Task: estimate the DFT-HSE06 result for polar orthorhombic Hf0.5Zr0.5O2 (Pca2₁) with C on 1.56% of anion sites, charge-compensated by vacancies on 1.56% of O sites (unstressed, one Hf16Zr16CO62 special quasi-random structure, single-domain, long axis labelled 1, positive 3 along the polarization relative to the fluorite parent phase) (remark: not checked against measurements).
Answer: d33 piezoelectric coefficient -0.8 pm/V, d31 piezoelectric coefficient -3.7 pm/V, d32 piezoelectric coefficient -1.7 pm/V, d15 piezoelectric coefficient -2.9 pm/V, d24 piezoelectric coefficient 8.1 pm/V and d33,f (clamped film, along c) -2.29 pm/V

Task: estimate the DFT-r2SCAN result for Mg-doped polar orthorhombic (Pca2_1) ZrO2 with Mg on 3.12% of cation sites, compensating vacancies on 1.56% and uncompensated vacancies on 1.56% of the O sites (unstressed, one Zr31MgO62 special quasi-random structure, single-domain, long axis labelled 1, positive 3 along the polarization relative to the fluorite parent phase) (remark: not checked against measurements).
Answer: d33 piezoelectric coefficient -2.2 pm/V, d31 piezoelectric coefficient -3.1 pm/V, d32 piezoelectric coefficient -2.8 pm/V, d15 piezoelectric coefficient -3.4 pm/V, d24 piezoelectric coefficient 9.6 pm/V and d33,f (clamped film, along c) -3.98 pm/V

Task: estimate the DFT-HSE06 result for Mg and Si co-doped wurtzite Al0.67Sc0.33N (2.08% and 2.08% of cation sites, respectively) (fully relaxed, single Al30Sc16SiMgN48 SQS, single domain) (remark: the same calculation in r2SCAN+rVV10 missed its lab check).
Answer: d33 piezoelectric coefficient 22.3 pm/V, d31 piezoelectric coefficient -8.0 pm/V, d15 piezoelectric coefficient -2.3 pm/V and d33,f (clamped film, along c) 12.09 pm/V

Q: What does DFT-r2SCAN give for Hf0.5Zr0.5O2 (polar orthorhombic, No. 29) doped with La and V on 9.38% and 9.38% of the cation sites respectively (unstressed, one Hf13Zr13La3V3O64 special quasi-random structure, single-domain, long axis labelled 1, positive 3 along the polarization relative to the fluorite parent phase) (remark: not checked against measurements; the polar phase is strongly distorted; uncertain, as one strain is very soft; functionals disagree widely)?
A: The d33 piezoelectric coefficient is -57.8 pm/V.

Task: estimate the DFT (LDA) result for Be and Zr co-doped wurtzite GaN (4.17% and 4.17% of cation sites, respectively) (fully relaxed, single Ga44Be2Zr2N48 SQS, single domain) (remark: the same calculation in r2SCAN+rVV10 missed its lab check).
Answer: d33 piezoelectric coefficient 3.3 pm/V, d31 piezoelectric coefficient -1.7 pm/V, d15 piezoelectric coefficient -3.4 pm/V and d33,f (clamped film, along c) 2.37 pm/V

Task: estimate the DFT-HSE06 result for Na and In co-doped wurtzite ZnO (16.7% and 16.7% of cation sites, respectively) (fully relaxed, single Zn32Na8In8O48 SQS, single domain) (remark: the same calculation in r2SCAN+rVV10 missed its lab check).
Answer: d33 piezoelectric coefficient 18.7 pm/V, d31 piezoelectric coefficient -8.0 pm/V, d15 piezoelectric coefficient -11.5 pm/V and d33,f (clamped film, along c) 9.53 pm/V

Q: What does DFT-PBEsol give for ZrO2 (polar orthorhombic Pca2₁) doped with Pr on 12.5% of the cation sublattice and charge-balanced by vacancies on 3.12% of O sites (unstressed, one Zr28Pr4O62 special quasi-random structure, single-domain, long axis labelled 1, positive 3 along the polarization relative to the fluorite parent phase) (remark: not checked against measurements; the polar phase is strongly distorted)?
A: The d33 piezoelectric coefficient is 0.3 pm/V, the d31 piezoelectric coefficient is 1.5 pm/V, the d32 piezoelectric coefficient is -1.9 pm/V, the d15 piezoelectric coefficient is 4.5 pm/V, the d24 piezoelectric coefficient is 14.3 pm/V and the d33,f (clamped film, along c) is -0.03 pm/V.

Task: estimate the r²SCAN+rVV10 result for AlN (wurtzite), Fe content 8.33% of cation sites (fully relaxed, single Al44Fe4N48 SQS, single domain) (remark: this method missed its lab check).
Answer: d33 piezoelectric coefficient 5.2 pm/V, d31 piezoelectric coefficient -2.2 pm/V, d15 piezoelectric coefficient -2.5 pm/V and d33,f (clamped film, along c) 3.90 pm/V

Q: What does DFT-HSE06 give for ZnO (wurtzite), Mn content 16.7% of cation sites (fully relaxed, single Zn40Mn8O48 SQS, single domain) (remark: the same calculation in r2SCAN+rVV10 missed its lab check)?
A: The d33 piezoelectric coefficient is 11.3 pm/V, the d31 piezoelectric coefficient is -5.5 pm/V, the d15 piezoelectric coefficient is -10.8 pm/V and the d33,f (clamped film, along c) is 5.73 pm/V.

Q: What does DFT-PBEsol give for Hf0.25Zr0.75O2 (polar orthorhombic Pca2₁) doped with Mg on 6.25% of the cation sublattice and charge-balanced by vacancies on 3.12% of O sites (unstressed, one Zr23Hf7Mg2O62 special quasi-random structure, single-domain, long axis labelled 1, positive 3 along the polarization relative to the fluorite parent phase) (remark: not checked against measurements)?
A: The d33 piezoelectric coefficient is -1.0 pm/V, the d31 piezoelectric coefficient is -0.2 pm/V, the d32 piezoelectric coefficient is -2.7 pm/V, the d15 piezoelectric coefficient is 0.1 pm/V, the d24 piezoelectric coefficient is 10.9 pm/V and the d33,f (clamped film, along c) is -2.01 pm/V.

Task: estimate the DFT-HSE06 result for polar orthorhombic (Pca21) ZrO2 with Sc on 3.12% of the cation sites and H on 1.56% of the anion sites (unstressed, one Zr31ScO63H special quasi-random structure, single-domain, long axis labelled 1, positive 3 along the polarization relative to the fluorite parent phase) (remark: not checked against measurements).
Answer: d33 piezoelectric coefficient -1.5 pm/V, d31 piezoelectric coefficient -4.1 pm/V, d32 piezoelectric coefficient -2.5 pm/V, d15 piezoelectric coefficient -3.9 pm/V, d24 piezoelectric coefficient 6.9 pm/V and d33,f (clamped film, along c) -3.32 pm/V

Task: estimate the DFT-PBEsol result for polar orthorhombic (space group No. 29) Hf0.5Zr0.5O2 co-substituted with La (6.25% of cation sites) and Y (6.25% of cation sites) plus compensating O-site vacancies (3.12% of O sites) (unstressed, one Hf14Zr14La2Y2O62 special quasi-random structure, single-domain, long axis labelled 1, positive 3 along the polarization relative to the fluorite parent phase) (remark: not checked against measurements).
Answer: d33 piezoelectric coefficient -1.7 pm/V, d31 piezoelectric coefficient 0.1 pm/V, d32 piezoelectric coefficient -2.0 pm/V, d15 piezoelectric coefficient 2.2 pm/V, d24 piezoelectric coefficient 10.8 pm/V and d33,f (clamped film, along c) -2.43 pm/V

Task: estimate the DFT-PBEsol result for Hf0.25Zr0.75O2 (polar orthorhombic Pca2₁) doped with Sr on 6.25% of the cation sublattice and charge-balanced by vacancies on 3.12% of O sites (unstressed, one Zr23Hf7Sr2O62 special quasi-random structure, single-domain, long axis labelled 1, positive 3 along the polarization relative to the fluorite parent phase) (remark: not checked against measurements).
Answer: d33 piezoelectric coefficient -2.5 pm/V, d31 piezoelectric coefficient -0.9 pm/V, d32 piezoelectric coefficient -4.4 pm/V, d15 piezoelectric coefficient -4.1 pm/V, d24 piezoelectric coefficient 7.3 pm/V and d33,f (clamped film, along c) -4.28 pm/V

Q: What does DFT (LDA) give for ZrO2 (polar orthorhombic, No. 29) doped with La and V on 3.12% and 3.12% of the cation sites respectively (unstressed, one Zr30LaVO64 special quasi-random structure, single-domain, long axis labelled 1, positive 3 along the polarization relative to the fluorite parent phase) (remark: not checked against measurements)?
A: The d33 piezoelectric coefficient is -4.1 pm/V, the d31 piezoelectric coefficient is -3.6 pm/V, the d32 piezoelectric coefficient is -3.0 pm/V, the d15 piezoelectric coefficient is -3.2 pm/V, the d24 piezoelectric coefficient is 10.6 pm/V and the d33,f (clamped film, along c) is -6.26 pm/V.